Computed values

## Mg2BeSiB2C2 (P3m1), spin-orbit: if heavy
phonons alone in r²SCAN, at 300 K results
phonon-limited resistivity at 300 K: 54.01 μΩ cm
mean free path of electrons at 300 K in r2SCAN, with any correction for spin-orbit coupling: 10.4 nm